Formula & Case & Functional & Remark & Result \\
\hline
formation of the [Zr(C₂H₃O₂)(OH)₄(H₂O)]⁻ anion by H⁺ release from aqueous [Zr(C₂H₃O₂)(OH)₃(H₂O)₂] & ligand, in any protonation state: acetate & LC-ωPBE-D3(BJ)/SMD//B3LYP-D4 with no outer waters and a literature proton hydration energy & the same calculation in ωB97M-V/SMD missed its lab check; the method's mean absolute error on like measurements is 4.1 log units & acidity constant pK_a at 25 °C 9.1 \\
the aqueous equilibrium [Al(C4H5O6)(H2O)4]²⁺ ⇌ [Al(C4H4O6)(H2O)4]⁺ + H⁺ & ligand, in any protonation state: L-tartrate & r2SCAN-D4/SMD//B3LYP-D4 with no outer waters and a literature proton hydration energy & the same calculation in ωB97M-V/SMD missed its lab check; the method's mean absolute error on like measurements is 4.0 log units & acidity constant pK_a at 25 °C -4.9 \\
the aqueous equilibrium [Ir(NH3)(H2O)5]³⁺ ⇌ [Ir(NH3)(OH)(H2O)4]²⁺ + H⁺ & - & PBE0-D3(BJ)/SMD//B3LYP-D4 with 12 explicit outer waters & the same calculation in ωB97M-V/SMD missed its lab check; the method's mean absolute error on like measurements is 2.2 log units & acidity constant pK_a at 25 °C 3.0 \\
the aqueous equilibrium C6H5O2⁻ ⇌ C6H4O2²⁻ + H⁺ & ligand, in any protonation state: catecholate & r2SCAN-D4/SMD//B3LYP-D4 with no outer waters and a literature proton hydration energy & the same calculation in ωB97M-V/SMD missed its lab check; the method's mean absolute error on like measurements is 3.4 log units & acidity constant pK_a at 25 °C 22.6 \\
formation of [Ce(SO₄)₂(OH)(H₂O)₅]²⁻(aq) and H⁺(aq) from [Ce(SO₄)₂(H₂O)₆]⁻(aq) & ligand, in any protonation state: sulfate & ωB97M-V/C-PCM//B3LYP-D4 with no outer waters and a literature proton hydration energy & the same calculation in ωB97M-V/SMD missed its lab check & acidity constant pK_a at 25 °C 12.4 \\
reaction [Cu(NH₂OH)(H₂O)₃]⁺ ⇌ [Cu(NH₂OH)(OH)] + 2 H₂O + H⁺ in aqueous solution & ligand, in any protonation state: hydroxylamine & ωB97M-V/SMD//B3LYP-D4 with 12 explicit outer waters & this method missed its lab check; the method's mean absolute error on like measurements is 1.6 log units & acidity constant pK_a at 25 °C 9.2; ΔrG⦵(25 °C) 52.4 kJ mol⁻¹ \\
dissociation of [VOCl₂(H₂O)₃]⁺ into [VOCl₂(OH)(H₂O)₂] and H⁺ in aqueous solution & - & PBE0-D3(BJ)/SMD//B3LYP-D4 with no outer waters and a literature proton hydration energy & the same calculation in ωB97M-V/SMD missed its lab check; the method's mean absolute error on like measurements is 4.1 log units & acidity constant pK_a at 25 °C -11.1 \\
ionization equilibrium [Ge(C₄H₄O₆)(OH)₂(H₂O)] + H₂O ⇌ H⁺ + [Ge(C₄H₄O₆)(OH)₃(H₂O)]⁻ in water & ligand, in any protonation state: L-tartrate & ωB97M-V/C-PCM//B3LYP-D4 with no outer waters and a literature proton hydration energy & the same calculation in ωB97M-V/SMD missed its lab check & acidity constant pK_a at 25 °C -1.8 \\
loss of H⁺ and H₂O from [Hf(OH)₂(H₂O)₆]²⁺ to give [Hf(OH)₃(H₂O)₄]⁺ in aqueous solution & - & PBE0-D3(BJ)/SMD//B3LYP-D4 with no outer waters and a literature proton hydration energy & the same calculation in ωB97M-V/SMD missed its lab check; the method's mean absolute error on like measurements is 4.1 log units & acidity constant pK_a at 25 °C -0.4 \\
dissociation of [NbO(OH)₂(H₂O)₃]⁺ into [NbO(OH)₃(H₂O)₂] and H⁺ in aqueous solution & - & PBE0-D3(BJ)/SMD//B3LYP-D4 with 12 explicit outer waters & the same calculation in ωB97M-V/SMD missed its lab check; the method's mean absolute error on like measurements is 2.2 log units & acidity constant pK_a at 25 °C 3.3 \\
dissociation of [FeF(H₂O)₅]⁺ into [FeF(OH)(H₂O)₄] and H⁺ in aqueous solution & - & PBE0-D3(BJ)/SMD//B3LYP-D4 with no outer waters and a literature proton hydration energy & the same calculation in ωB97M-V/SMD missed its lab check; the method's mean absolute error on like measurements is 4.1 log units & acidity constant pK_a at 25 °C 12.2 \\
aqueous ionization of [YCl₂(H₂O)₆]⁺ to [YCl₂(OH)(H₂O)₄] and H⁺ accompanied by H₂O loss & - & ωB97M-V/SMD//B3LYP-D4 with 12 explicit outer waters & this method missed its lab check; the method's mean absolute error on like measurements is 1.6 log units; a species may have a lower form & acidity constant pK_a at 25 °C 8.9; ΔrG⦵(25 °C) 50.8 kJ mol⁻¹ \\
dissociation of C₃H₄O₄ into H⁺ and C₃H₃O₄⁻ in aqueous solution & ligand, in any protonation state: malonate & ωB97M-V/SMD//B3LYP-D4 with 12 explicit outer waters & the method's mean absolute error on like measurements is 1.1 log units; a structure keeps a stray imaginary mode & acidity constant pK_a at 25 °C 2.0; ΔrG⦵(25 °C) 11.5 kJ mol⁻¹ \\
the aqueous equilibrium C2H5NO2 ⇌ C2H4NO2⁻ + H⁺ & ligand, in any protonation state: glycinate & LC-ωPBE-D3(BJ)/SMD//B3LYP-D4 with no outer waters and a literature proton hydration energy & the same calculation in ωB97M-V/SMD missed its lab check; the method's mean absolute error on like measurements is 3.8 log units & acidity constant pK_a at 25 °C 12.3 \\
the aqueous equilibrium [Co(C2H4NO2)(H2O)4]⁺ ⇌ [Co(C2H4NO2)(OH)(H2O)3] + H⁺ & ligand, in any protonation state: glycinate & PBE0-D3(BJ)/SMD//B3LYP-D4 with 12 explicit outer waters & the same calculation in ωB97M-V/SMD missed its lab check; the method's mean absolute error on like measurements is 2.2 log units & acidity constant pK_a at 25 °C 7.6 \\
[Ru(C₂H₇NO)(H₂O)₄]³⁺(aq) ⇌ [Ru(C₂H₆NO)(H₂O)₄]²⁺(aq) + H⁺(aq) & ligand, in any protonation state: ethanolamine & ωB97M-V/C-PCM//B3LYP-D4 with no outer waters and a literature proton hydration energy & the same calculation in ωB97M-V/SMD missed its lab check & acidity constant pK_a at 25 °C -14.3 \\
formation of the [WO₂(C₆H₄O₂)(OH)(H₂O)]⁻ anion by H⁺ release from aqueous [WO(C₆H₄O₂)(OH)₂(H₂O)] & ligand, in any protonation state: catecholate & PBE0-D3(BJ)/SMD//B3LYP-D4 with 12 explicit outer waters & the same calculation in ωB97M-V/SMD missed its lab check; the method's mean absolute error on like measurements is 2.2 log units & acidity constant pK_a at 25 °C 1.0 \\
the aqueous equilibrium [Cr(OH)3(H2O)3] ⇌ [Cr(OH)4(H2O)2]⁻ + H⁺ & - & ωB97M-V/SMD//B3LYP-D4 with no outer waters and a literature proton hydration energy & this method missed its lab check; the method's mean absolute error on like measurements is 4.1 log units & acidity constant pK_a at 25 °C 10.0; ΔrG⦵(25 °C) 57.0 kJ mol⁻¹ \\
the aqueous equilibrium [Cu(C3H2O4)(H2O)3] ⇌ [Cu(C3H2O4)(OH)(H2O)2]⁻ + H⁺ & ligand, in any protonation state: malonate & PBE0-D3(BJ)/SMD//B3LYP-D4 with no outer waters and a literature proton hydration energy & the same calculation in ωB97M-V/SMD missed its lab check; the method's mean absolute error on like measurements is 4.1 log units & acidity constant pK_a at 25 °C 9.9 \\
loss of H⁺ and H₂O from [LaF(H₂O)₈]²⁺ to give [LaF(OH)(H₂O)₆]⁺ in aqueous solution & - & ωB97M-V/SMD//B3LYP-D4 with 12 explicit outer waters & this method missed its lab check; the method's mean absolute error on like measurements is 1.6 log units & acidity constant pK_a at 25 °C 10.6; ΔrG⦵(25 °C) 60.5 kJ mol⁻¹ \\
aqueous ionization of [Sb(OH)₂(H₂O)₂]⁺ to [Sb(OH)₃] and H⁺ accompanied by H₂O loss & - & PBE0-D3(BJ)/SMD//B3LYP-D4 with no outer waters and a literature proton hydration energy & the same calculation in ωB97M-V/SMD missed its lab check; the method's mean absolute error on like measurements is 4.1 log units & acidity constant pK_a at 25 °C -2.6 \\
the aqueous equilibrium [Fe(C3H4N2)(H2O)5]³⁺ ⇌ [Fe(C3H4N2)(OH)(H2O)4]²⁺ + H⁺ & ligand, in any protonation state: pyrazole & LC-ωPBE-D3(BJ)/SMD//B3LYP-D4 with no outer waters and a literature proton hydration energy & the same calculation in ωB97M-V/SMD missed its lab check; the method's mean absolute error on like measurements is 4.1 log units & acidity constant pK_a at 25 °C -5.7 \\
aqueous protolytic equilibrium [Ga(H₃SiO₄)(H₂O)₅]²⁺ ⇄ [Ga(H₃SiO₄)(OH)(H₂O)₄]⁺ + H⁺ & ligand, in any protonation state: silicate & LC-ωPBE-D3(BJ)/SMD//B3LYP-D4 with no outer waters and a literature proton hydration energy & the same calculation in ωB97M-V/SMD missed its lab check; the method's mean absolute error on like measurements is 4.1 log units & acidity constant pK_a at 25 °C 0.3 \\
dissociation of [In(OH)₂(H₂O)₄]⁺ into [In(OH)₃(H₂O)₃] and H⁺ in aqueous solution & - & ωB97M-V/SMD//B3LYP-D4 with 12 explicit outer waters plus a DLPNO-CCSD(T) correction found without them & the same calculation in ωB97M-V/SMD missed its lab check; the method's mean absolute error on like measurements is 1.9 log units & acidity constant pK_a at 25 °C 8.1 \\
the aqueous equilibrium [WO2(OH)2(H2O)2] ⇌ [WO3(OH)]⁻ + 2 H2O + H⁺ & - & PBE0-D3(BJ)/SMD//B3LYP-D4 with no outer waters and a literature proton hydration energy & the same calculation in ωB97M-V/SMD missed its lab check; the method's mean absolute error on like measurements is 4.1 log units & acidity constant pK_a at 25 °C 0.2 \\
[Ga(C₃H₄N₂)(H₂O)₅]³⁺(aq) ⇌ [Ga(C₃H₄N₂)(OH)(H₂O)₄]²⁺(aq) + H⁺(aq) & ligand, in any protonation state: pyrazole & r2SCAN-D4/SMD//B3LYP-D4 with no outer waters and a literature proton hydration energy & the same calculation in ωB97M-V/SMD missed its lab check; the method's mean absolute error on like measurements is 4.0 log units & acidity constant pK_a at 25 °C -3.2 \\
the aqueous equilibrium [Rh(OH)3(H2O)3] ⇌ [Rh(OH)4(H2O)2]⁻ + H⁺ & - & ωB97M-V/SMD//B3LYP-D4 with 12 explicit outer waters plus a DLPNO-CCSD(T) correction found without them & the same calculation in ωB97M-V/SMD missed its lab check; the method's mean absolute error on like measurements is 1.9 log units & acidity constant pK_a at 25 °C 10.2 \\
formation of [NbOF₂(OH)₃]²⁻(aq) and H⁺(aq) from [NbOF₂(OH)₂(H₂O)]⁻(aq) & - & ωB97M-V/SMD//B3LYP-D4 with 12 explicit outer waters & this method missed its lab check; the method's mean absolute error on like measurements is 1.6 log units & acidity constant pK_a at 25 °C 7.6; ΔrG⦵(25 °C) 43.6 kJ mol⁻¹ \\
aqueous equilibrium C4H16N3³⁺ ⇌ C4H15N3²⁺ + H⁺ & ligand, in any protonation state: diethylenetriamine & ωB97M-V/C-PCM//B3LYP-D4 with no outer waters and a literature proton hydration energy & the same calculation in ωB97M-V/SMD missed its lab check & acidity constant pK_a at 25 °C -4.1 \\
aqueous protolytic equilibrium [YCl(H₂O)₇]²⁺ ⇄ [YCl(OH)(H₂O)₆]⁺ + H⁺ & - & r2SCAN-D4/SMD//B3LYP-D4 with 12 explicit outer waters & the same calculation in ωB97M-V/SMD missed its lab check; the method's mean absolute error on like measurements is 2.6 log units; a species may have a lower form & acidity constant pK_a at 25 °C 6.4 \\
dissociation of [CrCl₂(H₂O)₄]⁺ into [CrCl₂(OH)(H₂O)₃] and H⁺ in aqueous solution & - & PBE0-D3(BJ)/SMD//B3LYP-D4 with 12 explicit outer waters & the same calculation in ωB97M-V/SMD missed its lab check; the method's mean absolute error on like measurements is 2.2 log units & acidity constant pK_a at 25 °C 4.9 \\
aqueous ionization of [VO(O₂)(H₂O)₄]⁺ to [VO(O₂)(OH)(H₂O)₂] and H⁺ accompanied by H₂O loss & ligand, in any protonation state: peroxide & r2SCAN-D4/SMD//B3LYP-D4 with 12 explicit outer waters & the same calculation in ωB97M-V/SMD missed its lab check; the method's mean absolute error on like measurements is 2.6 log units & acidity constant pK_a at 25 °C 0.7 \\